Calculated properties

| Crystal | Symmetry | Method | Remark | Mixing enthalpy with respect to P4/nmm SrTaIr and P4/nmm BaTaIr [meV per atom] |
|---|---|---|---|---|
| BaSrTa2Ir2 | P4mm | r²SCAN-L | doubtful: it includes the strain energy of another functional's geometry | 7.340 |